diamond cubic silicon, Bi–S complex (Bi$_{\mathrm{Si}}$–S$_{\mathrm{Si}}$), net spin 0 μB at charge +1 and 1 μB at charge 0 by DD-r2SCAN (remark: it has rearranged away from the named sites) -> transition level above valence band (+1/0) 0.97 eV, transition level below conduction band (+1/0) 0.18 eV
cubic ordered AlSb$_{0.75}$As$_{0.25}$ (No. 215), O-on-Sb substitution, an ordered alloy by G₀W₀@r2SCAN + r2SCAN+rVV10 relaxation energies (remark: spin-orbit coupling matters here, and is left out; not converged with the cell's size; not checked against measurements) -> transition level above valence band (+1/-1) 0.69 eV
OH on Sb's site in free-standing monolayer antimonene (buckled honeycomb) by rev-vdW-DF2 (remark: such values missed their lab check) -> transition level above valence band (+1/0) -0.33 eV, transition level below conduction band (+1/0) 1.55 eV, transition level relative to the vacuum level (+1/0) -5.29 eV, transition level above valence band (0/-1) 1.19 eV, transition level below conduction band (0/-1) 0.03 eV, transition level relative to the vacuum level (0/-1) -3.76 eV
α-germanium, Ga–vacancy complex (Ga$_{\mathrm{Ge}}$–V$_{\mathrm{Ge}}$), in its lowest form at each charge by r2SCAN (remark: the spin is unsure) -> transition level above valence band (-1/-2) 0.29 eV, pressure coefficient of the transition level's height above the valence band (-1/-2) -3 meV/GPa, pressure coefficient of the transition level's depth below the conduction band (-1/-2) 50 meV/GPa
beta-gallium oxide (No. 12), Fe–H complex (Fe$_{\mathrm{Ga}}$–H$_{\mathrm{i}}$), on the Ga site with 6 O neighbours at a mean 2.00 Å, net spin 5 μB at charge +1 and 4 μB at charge 0, in a metastable form at charge +1 by HISS (remark: this method missed its lab check) -> transition level above valence band (+1/0) 3.37 eV, transition level below conduction band (+1/0) 2.02 eV
interstitially incorporated Rh in amorphous Si$_{4}$O$_{5}$N$_{2}$, mean over cells' lowest sites by HSE06 on r2SCAN geometries (remark: not checked against measurements; a learned potential made the glass; an electronic state is unsure) -> transition level above valence band (+2/+1) 0.47 eV
B-niobium pentoxide (No. 15), Co-on-Nb substitution by HSE06 (remark: less sure for a partly filled d or f shell; the host's gap is unsure; this method missed its lab check) -> transition level above valence band (+3/-2) 1.49 eV, transition level below conduction band (+3/-2) 2.59 eV, transition level above valence band (-2/-3) 2.27 eV, transition level below conduction band (-2/-3) 1.81 eV
cubic ordered ZnSe$_{0.25}$S$_{0.75}$ (No. 215), O interstitial, an ordered alloy by DD-RSH-CAM (remark: a lower state may be missing; this method missed its lab check) -> transition level above valence band (+2/+1) 0.45 eV, transition level below conduction band (+2/+1) 3.26 eV, transition level above valence band (+1/0) 0.71 eV, transition level below conduction band (+1/0) 2.99 eV, transition level above valence band (0/-2) 2.25 eV, transition level below conduction band (0/-2) 1.46 eV
rutile tin dioxide, Sb–Zn complex (Sb$_{\mathrm{Sn}}$–Zn$_{\mathrm{Sn}}$), in its lowest form at each charge by HSE06 (remark: not checked against measurements) -> transition level above valence band (0/-1) 0.94 eV, pressure coefficient of the transition level's height above the valence band (0/-1) -3 meV/GPa, pressure coefficient of the transition level's depth below the conduction band (0/-1) 58 meV/GPa
quartz (silica) (No. 154), P–Sn complex (P$_{\mathrm{Si}}$–Sn$_{\mathrm{Si}}$), net spin 1 μB at charge 0 and 0 μB at charge -1, in a metastable form at charge 0 by HISS (remark: this method missed its lab check) -> transition level above valence band (0/-1) 5.86 eV, transition level below conduction band (0/-1) 3.11 eV
monoclinic hafnium oxide, Be-on-Hf substitution by DD-RSH-CAM -> transition level above valence band (+2/+1) 1.98 eV
4H-SiC (P63mc), interstitial C next to interstitial O, net spin 0 μB at charge +2 and 1 μB at charge +1 by r2SCAN (remark: this method missed its lab check) -> transition level above valence band (+2/+1) 0.78 eV, transition level below conduction band (+2/+1) 1.83 eV
tetragonal ordered In$_{0.5}$Al$_{0.5}$P (No. 115), Ta-on-Al substitution by r2SCAN with HSE06 band edges (remark: spin-orbit coupling matters here, and is left out; less sure for a partly filled d or f shell; a charge may not be stable) -> transition level above valence band (0/-1) 2.24 eV, transition level below conduction band (0/-1) 0.03 eV
vacancy–substitutional complex V_Se–Co_Mo in a freestanding 2H-MoSe$_{2}$ sheet by rev-vdW-DF2 (remark: such values missed their lab check) -> transition level above valence band (-1/-2) 1.69 eV, transition level below conduction band (-1/-2) -0.20 eV, transition level relative to the vacuum level (-1/-2) -3.84 eV
Zr_Mo+O_S complex, two substituents on neighbouring sites, in isolated free-standing monolayer 2H-MoS$_{2}$ by dielectric-dependent range-separated hybrid r2SCAN (remark: such values missed their lab check) -> transition level above valence band (+1/0) 0.24 eV, transition level below conduction band (+1/0) 2.52 eV, transition level relative to the vacuum level (+1/0) -6.42 eV, transition level above valence band (0/-1) 1.20 eV, transition level below conduction band (0/-1) 1.55 eV, transition level relative to the vacuum level (0/-1) -5.45 eV
theta-Al2O3 (C2/m), F on O's site next to Mg on Al's site, in its lowest form at each charge by r2SCAN (remark: its two charges lie on unlike sites or axes; one charge would lose its carrier to a band; not checked against measurements) -> transition level above valence band (0/-2) 5.64 eV, pressure coefficient of the transition level's height above the valence band (0/-2) 15 meV/GPa, pressure coefficient of the transition level's depth below the conduction band (0/-2) 30 meV/GPa